First-principles data

Crystal	Space group	Method	Shear modulus [GPa]	Young's modulus [GPa]	expt.
La2MgSi2	Cmmm	r2SCAN meta-GGA	41	99	-
Ti2RuSn	F-43m	r2SCAN meta-GGA	66	175	-
ReOs2Ir	Cmcm	r2SCAN meta-GGA	263	651	-
CaGaGeN3	Cc	r2SCAN meta-GGA	75	195	-
Os2TiSi	Fm-3m	r2SCAN meta-GGA	156	400	-
IrGa	P213	r2SCAN meta-GGA	83	222	-
Ba6Ga10Al2O23(O2)	C2	r2SCAN meta-GGA	34	89	-
MgTa2N	P63/mmc	r2SCAN meta-GGA	74	191	-
V2CN	P63/mmc	r2SCAN meta-GGA	222	542	-
Pd3S2	R32	r2SCAN meta-GGA	34	93	-
V7SiO20	P-1	r2SCAN+U	20	49	-
GdBeAlO4	Pnma	r2SCAN meta-GGA	74	195	-
nickel stannate	R3c	r2SCAN+U	93	241	-
RbSr2GdSn12O16	P1	r2SCAN meta-GGA	20	51	-
Mg2FeIr5B2	P4/mbm	r2SCAN meta-GGA	122	313	-
ZrNbC2	R-3m	r2SCAN meta-GGA	198	477	Zr0.5Nb0.5C (alloy, Fm-3m): Young's modulus 451 GPa (before irradiation)
Mg7Cd3O10	P4/mmm	r2SCAN meta-GGA	84	212	-
CuInHfS4	Imma	r2SCAN+rVV10	35	92	-
SrCaYTaO6	P-1	r2SCAN meta-GGA	80	205	-
UCoGeH2	P63/mmc	DFT (PBEsol)	62	164	-
ZrSiTe	P4/nmm	DFT (PBEsol)	53	127	-
Cs11La13N2Se3S20	Pm	r2SCAN meta-GGA	22	56	-
MgZnSn2As4	I-4	r2SCAN+rVV10	29	75	-
TlNb12WO33	Pmmm	r2SCAN meta-GGA	35	91	-